According to r2SCAN+rVV10 with HSE06 band edges, Hᵢ in tetragonal MgIn₂SnAs₄ in I-42m, tetragonal (defect formation energy minimized over growth conditions) has an E_form (EF at midgap) of 1.42 eV. At the r2SCAN with HSE06 band edges level, La-site vanadium in tetragonal La₄Si₂O₇S₃ in I4₁/amd, tetragonal (16h site at (0, 0.01, 0.34), under the most favorable growth conditions for the defect) (remark: further charges may be stable) shows an E_form (EF at midgap) of 1.54 eV.